Calculated properties

## LiBiBr4, sheet, +1% biaxial strain in its plane
PBE results
reciprocal of the direction-averaged inverse hole effective mass: 1.196 m_0
strain energy per atom: 0.607 meV per atom
average in-plane stress (tensile positive): 0.208 N/m

## MgCdPb2O4 in Pm
PW91 results
remark: doubtful
reciprocal of the direction-averaged inverse hole effective mass: 2.786 m_0

## Ca2O6SnTi in #225
PBE results
remark: doubtful
reciprocal of the direction-averaged inverse hole effective mass: 1.127 m_0

## Hf2IrAgSn2 in R3m, +0.8% uniaxial strain along [1-100]
LDA results
reciprocal of the direction-averaged inverse hole effective mass: 0.412 m_0
strain energy per atom: 0.675 meV per atom
σ_uniaxial (tensile > 0): 1.371 GPa

## CdSe3Zn2 in #36
PBE results
reciprocal of the direction-averaged inverse hole effective mass: 0.228 m_0

## Mg2SiO4 (magnesium orthosilicate) in #164, +2% uniaxial strain along [0001]
PBE+D3(BJ) results
reciprocal of the direction-averaged inverse hole effective mass: 3.617 m_0

## Cd2Se3Zn in #119, +3% biaxial strain in the (001) plane
r2SCAN results
reciprocal of the direction-averaged inverse hole effective mass: 0.281 m_0
strain energy per atom: 7.188 meV per atom
average in-plane stress (tensile positive): 1.440 GPa

## AlBP2 in #156
PBEsol results
reciprocal of the direction-averaged inverse hole effective mass: 0.435 m_0

## ordered PbZr0.5Ti0.5O3 in #99
LDA results
reciprocal of the direction-averaged inverse hole effective mass: 0.489 m_0

## CuOSY in #187
PBEsol results
reciprocal of the direction-averaged inverse hole effective mass: 1.405 m_0

## ordered W0.75Mo0.25Se2 in #44, -2.25% biaxial strain in the (010) plane, other dimensions held
GFN1-xTB (tight binding) results
remark: doubtful
reciprocal of the direction-averaged inverse hole effective mass: 0.936 m_0

## GeO3Zn2 in #156
rev-vdW-DF2 results
reciprocal of the direction-averaged inverse hole effective mass: 1.945 m_0